Simulation summary

Q: What does PBEsol give for the (100) surface plane of CuInS₂ (#62) (12.8 Å thin film)?
A: The valence band maximum below the vacuum level is 5.7 eV.
In the lab, CuInS2 (I-42d) shows an ionisation energy of 5.05 eV.

Q: What does r2SCAN+rVV10 give for the (001) surface plane of Ca₂SiO₄ (#15) (5.9 Å thin film)?
A: The valence band maximum below the vacuum level is 6.7 eV.

Q: What does HSE06 give for the (101̄0) surface plane of Ga₅AlN₃As₃ (#157) (5.3 Å thin film)?
A: The valence band maximum below the vacuum level is 5.5 eV.

Task: estimate the TASK result for a sheet of ZrSnSe4.
Answer: valence band maximum below the vacuum level 6.5 eV

Q: What does r2SCAN give for the (100) surface plane of In₂GaAlTe₄ (#121) (12.4 Å thin film)?
A: The valence band maximum below the vacuum level is 5.3 eV.

Q: What does HSE06 give for the (112̄0) surface plane of InAl₄P₄As (#160) (4.0 Å thin film)?
A: The valence band maximum below the vacuum level is 6.4 eV.

Task: estimate the r2SCAN result for the (001) surface plane of AuCuSeS₃ (#11) (15.3 Å thin film).
Answer: valence band maximum below the vacuum level 5.2 eV

Q: What does r2SCAN give for the (101̄0) surface plane of Tl₂MnGeCl₆ (#148) (8.3 Å thin film) (remark: not the ground state)?
A: The valence band maximum below the vacuum level is 6.1 eV.

Task: estimate the HLE16 result for a nanosheet of Hf₃SnS₈ (#10) (2 ML).
Answer: valence band maximum below the vacuum level 8.2 eV

Task: estimate the r2SCAN result for the (110) surface plane of K₂Li₂SnTe₄ (#42) (13.0 Å thin film).
Answer: valence band maximum below the vacuum level 5.6 eV

Task: estimate the HISS result for the (10-11) surface of BaCaBiBr (R-3m) (13.5 Å film).
Answer: valence band maximum below the vacuum level 4.0 eV

Task: estimate the PBEsol result for the (101̄0) surface plane of MgCd₃Zn₂S₆ (#157) (17.9 Å thin film).
Answer: valence band maximum below the vacuum level 6.1 eV

Task: estimate the r2SCAN+SOC result for the (112̄0) surface plane of CdZn₃S₂Te₂ (#156) (8.3 Å thin film).
Answer: valence band maximum below the vacuum level 5.6 eV

Task: estimate the mBEEF result for a thin film exposing the (110) face of FeP₄ (approximately 9 Å thick, with As on the outermost P sites).
Answer: valence band maximum below the vacuum level 5.4 eV

Q: What does HSEsol give for the (001) surface of CaO2 (Immm) (11.4 Å film)?
A: The valence band maximum below the vacuum level is 4.8 eV.

Q: What does mBEEF give for the (100) surface plane of FrTl₂Cl₃ (#139) (7.0 Å thin film)?
A: The valence band maximum below the vacuum level is 5.8 eV.

Q: What does PBEsol give for the (010) surface plane of In₃Ga₂P₂As₃ (#8) (6.2 Å thin film)?
A: The valence band maximum below the vacuum level is 5.1 eV.

Task: estimate the r2SCAN result for the (112̄0) surface plane of CaZnOS (#186) (5.6 Å thin film).
Answer: valence band maximum below the vacuum level 5.3 eV

Q: What does HSEsol give for a sheet of PtS2 (R-3m) (2 layers)?
A: The valence band maximum below the vacuum level is 6.6 eV.

Q: What does PBEsol give for the (100) surface of Al2BP3 (Imm2) (3.6 Å film)?
A: The valence band maximum below the vacuum level is 5.8 eV.

Q: What does HLE16 give for the (112̄0) surface plane of Mg₂CdZn₂Se₅ (#160) (6.2 Å thin film)?
A: The valence band maximum below the vacuum level is 7.2 eV.

Q: What does PBEsol give for the (100) surface plane of Li₂SrSnSe₄ (#121) (7.0 Å thin film)?
A: The valence band maximum below the vacuum level is 6.4 eV.

Q: What does HISS give for a nanosheet of PbSnSe₂ (#160) (1-layer-thick film) (remark: doubtful)?
A: The valence band maximum below the vacuum level is 6.3 eV.

Task: estimate the HSE06 result for the (112̄0) surface plane of ordered PbS₀.₂Te₀.₈ (#166) (4.5 Å thin film).
Answer: valence band maximum below the vacuum level 5.0 eV